Simulation summary

crystal	symmetry	system	lab value	theory	remark	result
PdAl4Si(110) surface	I4_1/amd	slab thickness = 10.5 Å	-	LDA	doubtful	density of states N(E) averaged over approximately EF ± 0.2 eV 0.368 states/eV per atom
Cs2PbBrI3(001) surface	Immm	slab thickness = 9.5 Å	-	r²SCAN	-	ionization potential 5.18 eV
SrBi2O6	P-31m	Au substituting for Bi, 1 in 6	-	GGA-PBEsol	-	substitution energy E_sub 2.98 eV
Ti6NO2	P-31m	-	-	HSE06	-	density of states N(E) averaged over approximately EF ± 0.4 eV 0.450 states/eV per atom
Cs2SeF4Cl2	I4/m	O on the Cl site (OCl), 1 of 8 replaced	-	HSE06	-	theoretical largest energy gap near the Fermi level 2.156 eV; theoretical energy of the lowest unoccupied state relative to the highest occupied state 1.743 eV; total spin magnetic moment of the cell 1 μ_B; largest local spin magnetic moment μ_spin 0.311 μ_B
Ba2Cu2O3	C2/m	-	-	GGA-PBEsol	-	theoretical direct band gap 2.008 eV
Ir2Co4Pt	C2	-	-	vdW-DF2	-	net spin moment 0.71 Bohr magnetons per atom
BaTiNiP2	I-4m2	-	-	r²SCAN+rVV10	-	theoretical energy of the lowest unoccupied state relative to the highest occupied state 0.053 eV
Nb5CrMn4(110) surface	P4/mmm	slab thickness = 6.4 Å	-	GGA-PBEsol	-	workfunction 4.57 eV
SrCa5O6	C2/m	Bi on the Ca site (BiCa) (site 1 of 3), 1 of 15 replaced	-	MACE-MPA-0 (machine-learned potential)	-	substitution energy E_sub 4.39 eV
CaRuSn(100) surface	P4/nmm	slab thickness = 9.0 Å	-	HISS	-	theoretical bandgap energy 0.00 eV
ZrSnPt3Se10	P3m1	-	-	GFN1-xTB (tight binding)	-	density of states N(E) averaged over approximately EF ± 0.4 eV 0.443 states/eV per atom
Ca3Mg2Al7(100) surface	C2/m	slab thickness = 9.2 Å	-	HSE06	-	theoretical bandgap energy 0.00 eV
Sn2SSe3	P3m1	In on the Sn site (InSn) (site 1 of 4), 1 of 12 replaced	-	TM	doubtful	theoretical largest energy gap near the Fermi level 0.656 eV
Ta2W	C2/m	Mo substituting for W, 1 in 12	-	GGA-PBEsol	-	substitution energy E_sub -0.15 eV
HfMoO4(110) surface	I4_1/amd	slab thickness = 3.5 Å	-	HSE06	-	mean nearest-neighbour (NN) spacing 1.970 angstrom; film thickness t from the outermost nuclear positions 1.895 angstrom; minimum interatomic distance 1.965 angstrom
4H-zinc(II) sulfide	-	Pt on the Zn site (PtZn) (site 1 of 2), 1 of 16 replaced	undoped ZnS (4H, P63mc): band gap = 3.85 eV	r²SCAN+rVV10	doubtful: the moment doesn't fit the electron count, so bands are partly filled on this k-mesh	theoretical largest energy gap near the Fermi level 1.229 eV; theoretical energy of the lowest unoccupied state relative to the highest occupied state 0.000 eV
SbSeCl	P3m1	free-standing 2D crystal, 4 ML	-	rVV10	-	cleavage energy Ecl 0.44 J m-2
Pb4SnSSe4	I4/m	-	-	LAK	doubtful: it includes the strain energy of another functional's geometry	formation energy -0.59 eV atom⁻¹
Al2NP	Pmc21	O substituting for N, 1 in 16	-	GGA-PBEsol	-	substitution energy E_sub -1.27 eV
Zn7Al(100) surface	I4/mmm	slab thickness = 5.8 Å	-	HISS	-	theoretical bandgap energy 0.00 eV
Al5P3As2(010) surface	Cm	slab thickness = 7.8 Å	-	PBEsol+D3(BJ)	doubtful: it includes the strain energy of another functional's geometry	γ_surf 1.15 J m-2
MgSc2HfO6	R3	neutral Sc interstitial (Sc(i)), 40-atom host supercell	-	OFR2	-	total spin magnetic moment of the cell 0.998 μ_B; largest local spin magnetic moment μ_spin 0.103 μ_B
Ta2NbWC4(11-20) surface	R3m	slab thickness = 7.8 Å	-	N12	-	theoretical bandgap energy 0.00 eV